[RPBE] Co monomer on Al(111) with a quarter of the first-layer atoms replaced by Ru (remark: not checked against measurements; the adatom is metastable, as it's lower once it enters or rearranges the surface; functionals disagree on its spin; the added element's arrangement is assumed): barrier for exchange with a surface atom = 0.139 eV
[RPBE] Mo monomer on Cu(111) with a quarter of the first-layer atoms replaced by W (remark: not checked against measurements; a lower site may have been missed; the adatom is metastable, as it's lower once it enters or rearranges the surface; it may sink or react before it hops; functionals disagree on its spin; the added element's arrangement is assumed): barrier for exchange with a surface atom = 0.787 eV